Simulation summary

PbThF8 (lead thorium fluoride) (space group P-1), gap: HSE06, wavelength: 589, thickness: 500 by an independent-particle absorption spectrum with spin-orbit coupling (PBE, with HSE06's shift) -> Abbe number with SOC 39.4